{"compound": "a-InGaZnO4 at a low density of 4.75 g/cm³", "system": "Ga atom (bonded to 4 O; 3.21 Å from the defect) at interstitial H (charge +1; as a hydroxyl; nearest metals In at 2.5 Å, In at 2.6 Å, In at 2.7 Å, Zn at 2.9 Å and Ga at 3.2 Å)", "method": "HSE06 on r²SCAN geometries", "remark": "such values missed their lab check; a learned potential made the glass", "⁷¹Ga quadrupole coupling constant (C_Q) [MHz]": -12.9}